Simulation summary

A Sb<sub>Se</sub> center (site 1 of 2) in VSe<sub>2</sub> (P6<sub>3</sub>/mmc, #194) (12.5% Sb) was studied in rVV10, where its lattice constant a equals 3.381 Å, its lattice constant c equals 25.80 Å, its mean distance from the doped site to its 3 nearest neighbours equals 2.857 Å and its change in volume per atom equals 2.195 %.
Within HSE06, the LaRhSiN(100) surface (P4/nmm, #129) (7.9 Å film) (remark: doubtful: it includes the strain energy of another functional's geometry) is found to have a surface energy of 1.57 J/m2.
A P<sub>Se</sub> center (site 2 of 3) in Na<sub>2</sub>GeSe<sub>3</sub> (P2<sub>1</sub>/c, #14) (1 in 12) was studied in r2SCAN+D3(BJ) (remark: doubtful: it includes the strain energy of another functional's geometry), where its substitution energy equals 2.37 eV.
A Na<sub>Mg</sub> center in AlB2-type MgB<sub>2</sub> (P6/mmm, #191) (1 in 8) was studied in LDA+SOC, where its substitution energy equals 1.71 eV.
A neutral Cl<sub>i</sub> center in haydeeite (MgH<sub>6</sub>Cu<sub>3</sub>O<sub>6</sub>Cl<sub>2</sub>) (36-atom cell, from the pure elements) was studied in r2SCAN (remark: doubtful), where its formation energy equals 0.66 eV.
Within HSE06, BaPdNiZn (R3m) is found to have a calculated band gap of 0.00 eV.
Within PBEsol+U+SOC, the GdPdSb(10-10) surface (P6<sub>3</sub>mc, #186) (3.9 Å film) (remark: doubtful: it includes the strain energy of another functional's geometry) is found to have a surface energy of 1.30 J/m2.
Within PET-OMat-S (machine-learned potential), a neutral V<sub>Rh</sub> center in Rh<sub>3</sub>Sn<sub>7</sub> (Im-3m, #229) (40-atom cell, Sn-rich) is found to have a formation energy of 0.70 eV.
Within HSEsol, the (001) surface of Ti4Nb3 (I4/mmm) (11.1 Å film) is found to have a calculated band gap of 0.00 eV.
the B1 KBr(001) surface (16.4 Å film) was studied in r2SCAN, where its calculated band gap equals 5.11 eV. When bulk KBr (Fm-3m) is measured, the band gap is 7.5 eV.
Within PBEsol, Ga<sub>2</sub>AlAs<sub>3</sub> (P31m, #157) is found to have a calculated smallest direct gap of 0.652 eV.
the Cd<sub>4</sub>SSe<sub>3</sub>(010) surface (C2/m, #12) (7.9 Å film) was studied in HSE06, where its electron affinity equals 4.65 eV.
Within HSE06, the In<sub>3</sub>Ga<sub>2</sub>PSb<sub>4</sub>(11-20) surface (R3m, #160) (8.8 Å film) is found to have a calculated band gap of 1.31 eV.
Within r2SCAN+D3(BJ), a nanosheet of ScOBr (Pmmn, #59) (3 layers) is found to have a hole mass (harmonic mean over directions) of 1.128 m_e.
the LaYO<sub>3</sub>(10-11) surface (P6/mmm, #191) (4.0 Å film) was studied in HSE06, where its electron affinity equals 1.10 eV.
RuPt<sub>2</sub>Ni<sub>2</sub>Al<sub>5</sub> (P4mm, #99) was studied in r2SCAN+rVV10, where its formation energy equals -0.83 eV/atom.